According to DFT-r2SCAN, nickel interstitial in amorphous HfAl2O5 (total cell charge 0, mean over cells of the lowest-energy site) (remark: this method missed its lab check; a learned potential made the glass) has a nearest-neighbor distance of Ni of 1.81 Å.